Computed values

RhAl in Pm-3m, silicon incorporated on the rhodium sublattice
functional: DFT (r2SCAN)
remark: not checked against measurements
formation energy above that of the most favorable Si site, at the Rh-rich extreme where the formation energy of a native defect falls to zero: 4.43 eV
formation energy above that of the most favorable Si site, at the Al-rich extreme where the formation energy of a native defect falls to zero: 1.16 eV
formation energy relative to the most stable Si site, at the midpoint of the chemical potential range: 2.80 eV